First-principles data

## SrIrNiSb2 [P4/nmm], (100) surface, 6.8 Å film
DFT (r2SCAN) results
average DOS within approximately ±0.2 eV of the Fermi level: 0.747 states/eV per atom

## TiCo [Pnma], (100) surface, 10.4 Å film
HISS results
average DOS within approximately ±0.2 eV of the Fermi level: 0.445 states/eV per atom

## U2PN2(10-11) slab [No. 164], slab thickness = 11.6 Å
optPBE-vdW results
remark: doubtful: the average over energy may be far from the value at the Fermi level itself, and can even change the other way
average DOS within approximately ±0.2 eV of the Fermi level: 1.648 states/eV per atom

## Co5Pd3 [P3m1], (11-20) surface, 6.5 Å film
hybrid DFT (HSE06) results
remark: doubtful: the run may have ended in a false, metastable or unconverged electronic or spin state
average DOS within approximately ±0.2 eV of the Fermi level: 0.206 states/eV per atom
spin polarization near the Fermi level: 18.02 %
largest single-site spin moment (m_max): 2.259 μB

## TaAu, (101) film, about 12 Å thick ({111} on the underlying cubic axes), with V for the outermost Ta
HISS results
average DOS within approximately ±0.2 eV of the Fermi level: 0.426 states/eV per atom
spin polarization near the Fermi level: -9.57 %
largest single-site spin moment (m_max): 2.820 μB

## Ti3Co2Ga3 [P-62m], (10-10) surface, 11.4 Å film
DFT (PBEsol) results
average DOS within approximately ±0.2 eV of the Fermi level: 0.749 states/eV per atom

## Y2NBi [No. 129]
WC results
average DOS within approximately ±0.2 eV of the Fermi level: 0.111 states/eV per atom

## Ag8In [I4/mmm]
hybrid DFT (HSE06) results
average DOS within approximately ±0.2 eV of the Fermi level: 0.231 states/eV per atom

## CoCuSn4 [R-3m], (11-20) surface, 4.4 Å film
SOGGA results
average DOS within approximately ±0.2 eV of the Fermi level: 0.784 states/eV per atom

## InSe, (001) slab, ~9 Å thick
hybrid DFT (HSE06) results
average DOS within approximately ±0.2 eV of the Fermi level: 0.327 states/eV per atom

## CrB-type HfAl [Cmcm], (110) surface, 12.3 Å film
DFT (PBEsol) results
average DOS within approximately ±0.2 eV of the Fermi level: 0.924 states/eV per atom

## AlAg2La8(010) slab [No. 12], slab thickness = 7.7 Å
HISS results
remark: doubtful: the cells may differ in a second way, such as a distortion that only some of them made, so their differences needn't come from the stated change
average DOS within approximately ±0.2 eV of the Fermi level: 1.004 states/eV per atom

## Pd2AsTe(010) slab [No. 14], slab thickness = 12.9 Å
DFT (r2SCAN) results
average DOS within approximately ±0.2 eV of the Fermi level: 0.468 states/eV per atom

## NiMnYGe2 [No. 119]
DFT-LDA results
average DOS within approximately ±0.2 eV of the Fermi level: 0.964 states/eV per atom
spin polarization near the Fermi level: -4.18 %
largest single-site spin moment (m_max): 2.663 μB

## CoNi2Al2, (001) film, about 7 Å thick (on the ordered crystal's own axes), with Ag for the outermost Ni
HSE12s results
average DOS within approximately ±0.2 eV of the Fermi level: 0.265 states/eV per atom
spin polarization near the Fermi level: -10.86 %
largest single-site spin moment (m_max): 1.618 μB

## CuAg6(11-20) slab [No. 166], slab thickness = 5.7 Å
WC results
average DOS within approximately ±0.2 eV of the Fermi level: 0.338 states/eV per atom

## AgPdZrMg(110) slab [No. 216], slab thickness = 9.3 Å
r2SCAN+SOC results
average DOS within approximately ±0.2 eV of the Fermi level: 0.617 states/eV per atom

## InAu3Sc2(10-10) slab [No. 164], slab thickness = 12.3 Å
mBEEF results
average DOS within approximately ±0.2 eV of the Fermi level: 0.503 states/eV per atom

## InPd(001) slab [No. 198], slab thickness = 7.8 Å
hybrid DFT (HSE06) results
remark: doubtful
average DOS within approximately ±0.2 eV of the Fermi level: 0.249 states/eV per atom

## Mo6WTa2 [No. 12]
r2SCAN-L results
average DOS within approximately ±0.2 eV of the Fermi level: 0.498 states/eV per atom

## Sn2Ir2Mg(0001) slab [No. 164], slab thickness = 10.8 Å
r2SCAN+SOC results
average DOS within approximately ±0.2 eV of the Fermi level: 0.473 states/eV per atom

## AuY6Se5(010) slab [No. 12], slab thickness = 12.1 Å
vdW-DF-C09 results
average DOS within approximately ±0.2 eV of the Fermi level: 0.429 states/eV per atom

## MnP-type WP [Pnma], (010) surface, 8.1 Å film
hybrid DFT (HSE06) results
average DOS within approximately ±0.2 eV of the Fermi level: 0.443 states/eV per atom

## CuPd6Fe2(001) slab [No. 69], slab thickness = 11.6 Å
hybrid DFT (HSE06) results
average DOS within approximately ±0.2 eV of the Fermi level: 0.303 states/eV per atom
spin polarization near the Fermi level: -39.02 %
largest single-site spin moment (m_max): 3.866 μB